Computed values

crystal	space group	theory	result
Mo$_3$PtN	Pm-3m, No. 221	r2SCAN	average Bader volume of Mo 13.2 Å^3; average Bader volume of Pt 20.2 Å^3; average Bader volume of N 7.9 Å^3
Ca$_2$Au$_5$Ga$_4$	Fmmm, No. 69	r2SCAN	average Bader volume of Ca 15.3 Å^3; average Bader volume of Au 25.9 Å^3; average Bader volume of Ga 16.9 Å^3
Zr$_2$Co$_3$Ge	P6$_3$/mmc, No. 194	r2SCAN	average Bader volume of Zr 13.6 Å^3; average Bader volume of Co 13.9 Å^3; average Bader volume of Ge 15.8 Å^3
Sc$_8$C$_3$As$_2$	C2/m, No. 12	r2SCAN	average Bader volume of Sc 13.5 Å^3; average Bader volume of C 20.9 Å^3; average Bader volume of As 40.1 Å^3
Y6MgAg5	Immm	r2SCAN	average Bader volume of Y 18.1 Å^3; average Bader volume of Mg 19.4 Å^3; average Bader volume of Ag 32.8 Å^3
PtZn$_2$In	P6$_3$/mmc, No. 194	r2SCAN	average Bader volume of Pt 22.8 Å^3; average Bader volume of Zn 14.3 Å^3; average Bader volume of In 18.4 Å^3
Sr$_4$MnN$_4$	P-1, No. 2	r2SCAN	average Bader volume of Sr 20.7 Å^3; average Bader volume of Mn 8.6 Å^3; average Bader volume of N 18.6 Å^3
Y$_2$Rh$_4$Pt$_2$B	I4/mmm, No. 139	r2SCAN	average Bader volume of Y 12.7 Å^3; average Bader volume of Rh 17.1 Å^3; average Bader volume of Pt 19.6 Å^3; average Bader volume of B 6.0 Å^3